First-principles data

Formula, Symmetry, Method, Formation energy per atom [eV/atom], experiment
aluminium oxychloride (AlOCl), Pca2_1, r2SCAN+rVV10, -2.66, AlOCl (orthorhombic): formation enthalpy = -793.3 kJ/mol (298 K)
RhIrCuSn, F-43m, PBEsol, -0.18, -